First-principles data

Formula & Symmetry & System & Method & V/N [Å3/atom] \\
\hline
Cu₆SeS₅ & P3m1, no. 156 & - & PBE & 18 \\
SiTe₃O & Cm, no. 8 & - & rev-vdW-DF2 & 26 \\
Ga₅Al₃As₂Sb₆ & Pm, no. 6 & uniaxial strain ε = +1.6% along [010] & PBEsol & 27 \\
ordered Ga₀.₅Al₀.₅As & Cm, no. 8 & uniaxial strain ε = +1.5% along [100] & PBEsol & 23 \\
CuBiSe₂ & R3m, no. 160 & - & PBEsol & 26 \\
HfZrNb2N4 & P2/m & -1.6% biaxial strain in the (001) plane & PET-OMat-S (machine-learned potential) & 11 \\
TiSi & Cmmm, no. 65 & - & PBEsol & 14 \\
LuYOsMg & F-43m & - & PET-MAD-S 1.6 (machine-learned potential) & 21 \\
Cd₂PCl & R3m, no. 160 & +0.8% (0001) biaxial strain & vdW-DF-cx & 28 \\
Y₄As₂Te₃ & P4̄3m, no. 215 & - & PBE & 38 \\
ordered Ga₀.₈Al₀.₂As & R3m, no. 160 & - & optB88-vdW & 24 \\
Ga2Al2SbPAs2 & Aem2 & -4.5% biaxial strain in the (010) plane & r²SCAN & 22 \\